Compound; Symmetry; Case; Functional; Remark; Result; experiment
PbMoO4; C2/c; neutral Mo vacancy, 24-atom cell; PBEsol; -; "average outward movement of the atoms coordinating the defect site 0.866 angstrom; largest displacement of a host atom 1.007 angstrom"; -
Pd (palladium); -; (001) facet, 15.5 Å thick film; rSCAN; -; computed Eg 0.0 eV; bulk Pd (Fm-3m): band gap = 0 eV (a metal, no gap)
monoclinic BiSb₃Se₂Te₄; Cm, no. 8; -; r2SCAN; doubtful: the gap is so narrow that the bands may be crossed or inverted; computed minimum direct energy gap 0.070 eV; -
monoclinic AlSc₂YN₄; P2/m, no. 10; substitutional Zr impurity at the Y site, site fraction 1/4; PBE; doubtful: it includes the strain energy of another functional's geometry; energy of substitution -0.9 eV; -
rhombohedral ZnHgS₂; R3m, no. 160; (112̄0) facet, 7.9 Å thick film; PBEsol; -; IP 5.9 eV; -
monoclinic Ga₄In₂PSb₅; Pm, no. 6; -; SevenNet-l3i5 (machine-learned potential); -; "transverse acoustic velocity vT in polycrystalline form 1.868 km/s; Debye temperature from elastic constants 199.3 K"; -
alpha-zirconium monosilicide; Pnma, no. 62; (001) facet, 10.6 Å thick film; PBEsol; -; DOS near EF (about ±0.2 eV) 0.692 states/eV per atom; -
monoclinic Ti₆CN₅; P2/m, no. 10; substitutional vanadium impurity at the Ti site (site 1 of 4), 16.7% V-doped; r2SCAN; -; DOS near EF (about ±0.4 eV) 0.413 states/eV per atom; -
tetragonal Bi₂MnCa; P4/nmm, no. 129; (100) facet, 4.5 Å thick film; PBE; "not the ground state; doubtful: it includes the strain energy of another functional's geometry"; surface energy γ 0.5 J/m2; -
triclinic Sb₄SeTe₅; P1̄, no. 2; substitutional Bi impurity at the Sb site (next to 2 Se and 4 Te), site fraction 1/12; HSE06@PBE; -; "computed maximum gap around the Fermi energy 0.569 eV; computed energy gap between occupied and unoccupied states 0.569 eV"; -
HfSnS2Se2; Pm; sheet, 1 layer; rev-vdW-DF2; doubtful; workfunction 6.1 eV; -
monoclinic ZrTiHf₂S₈; P2/m, no. 10; -; PBE+rVV10L; doubtful: it includes the strain energy of another functional's geometry; energy of mixing ΔE_mix (reference states: Hf₃ZrS₈ and Ti₃ZrS₈, both in space group P2/m) 8.546 meV/atom; -
trigonal Mo₂Se₃Te; P3m1, no. 156; biaxially strained by -1.5% in the (0001) plane; PBE+D3(BJ); -; "cell length a 3.281 angstrom; lattice parameter c 13.05 angstrom"; -
delta-Pd2Al3; P-3m1; Ni substituting for Pd, 1 in 12; PBE; -; DOS near EF (about ±0.4 eV) 0.252 states/eV per atom; -
orthorhombic GeSc₂SeTe₃; Imm2, no. 44; (100) facet, 14.3 Å thick film; PBEsol; -; IP 4.7 eV; -
Li4Cl3F; Pm-3m; -; MACE-MPA-0 (machine-learned potential); doubtful: the cell and its end members may not have kept one structure; energy of mixing ΔE_mix (reference states: LiF and LiCl, both in space group Fm3̄m) 107.9 meV/atom; -